With rev-vdW-DF2, we obtain for the surface reaction Ta(CH$_3$)Cl_ads → TaCl_ads + CH$_3$_ads on TaSi$_2$(10$\bar{1}$2), Si termination a tantalum-carbon distance in the activated complex (bond being broken) of 3.59 angstrom, a magnitude of the TS imaginary frequency with the slab atoms held fixed of 71 1/cm, a net charge on the adsorbate at the saddle point (Bader partitioning) of 0.12 e and a ΔE$_{ZPE}$‡ for the forward reaction of -0.02 eV.
Calculations on the reaction TaCp(CO)4* → Ta(CO)4* + (Cp)* on Al-terminated Al3Ta(110) with rev-vdW-DF2 yield a tantalum-carbon distance in the activated complex (bond being broken) of 2.61 angstrom, a magnitude of the TS imaginary frequency with the slab atoms held fixed of 39 1/cm, a net charge on the adsorbate at the saddle point (Bader partitioning) of -2.52 e and a ΔE$_{ZPE}$‡ for the forward reaction of -0.09 eV.